First-principles data

Compound; Theory; Remark; Result
the reaction BHN(CH3)2* → N(CH3)2* + BH* on Mo(110); rev-vdW-DF2; this method missed its lab check; activation barrier from the adsorbed reactant 1.36 eV
AlH3(N(CH3)3)* → AlH2(N(CH3)3)* + H* on Ru(0001); RPBE//rev-vdW-DF2; it probably has a faster way to split; "activation barrier from the adsorbed reactant 0.12 eV; energy of the transition state relative to the gas-phase reactant -2.91 eV"
CH3CH(CH3)NC(CH3)(O)NC(CH3)CH3* → CH3CH(CH3)NC(CH3)O* + CH3C(CH3)N* on Co(0001); r²SCAN+rVV10//rev-vdW-DF2; the same calculation in rev-vdW-DF2 missed its lab check; activation barrier from the adsorbed reactant 0.06 eV
surface decomposition of CH3CHCH2* to CH3CHCH* + H* on the Al termination of θ-CuAl2(001); RPBE//rev-vdW-DF2; -; "activation barrier from the adsorbed reactant 1.50 eV; energy of the transition state relative to the gas-phase reactant 1.05 eV"
reaction CH3C* → CH3* + C* on Si-terminated ZrSi2(021) (axes c < a < b); rev-vdW-DF2; this method missed its lab check; activation barrier from the adsorbed reactant 1.54 eV
fragmentation Ti(C6H6)2(a) → Ti(C6H6)(a) + C6H6(a) on (210)-oriented TiSi with silicon termination (axis convention b < c < a); RPBE//rev-vdW-DF2; DFT didn't follow the whole path; "activation barrier from the adsorbed reactant 1.05 eV; energy of the transition state relative to the gas-phase reactant 1.15 eV"
the reaction CH3CH2C(O)CHCHCHCH* → CH3CHC(O)CHCHCHCH* + H* on Rh(111); rev-vdW-DF2; this method missed its lab check; activation barrier from the adsorbed reactant 0.34 eV
decomposition of chemisorbed or physisorbed Ti(NH3)Br3 to surface-bound Ti(NH2)Br3 and H on N/Ti-terminated TiN(100); r²SCAN+rVV10//rev-vdW-DF2; the same calculation in rev-vdW-DF2 missed its lab check; activation barrier from the adsorbed reactant 0.58 eV
SiHF2(ads) → SiF2(ads) + H(ads) on NiSi(010) (Ni/Si termination, b < a < c); optB88-vdW//rev-vdW-DF2; the same calculation in rev-vdW-DF2 missed its lab check; activation barrier from the adsorbed reactant 0.27 eV
HCl_ad → Cl_ad + H_ad on MoSi2(10-11) (hexagonal, Si termination); RPBE//rev-vdW-DF2; -; "activation barrier from the adsorbed reactant 0.36 eV; energy of the transition state relative to the gas-phase reactant 0.38 eV"
splitting of surface-bound HF into adsorbed fluorine and hydrogen atoms on Al-terminated Al3Ti(110); r²SCAN+rVV10//rev-vdW-DF2; the same calculation in rev-vdW-DF2 missed its lab check; "activation barrier from the adsorbed reactant 0.13 eV; energy of the transition state relative to the gas-phase reactant -0.14 eV"
surface reaction WO(OH)Cl2_ads → WO2Cl2_ads + H_ads on single-crystal W(110); RPBE//rev-vdW-DF2; -; activation barrier from the adsorbed reactant 0.81 eV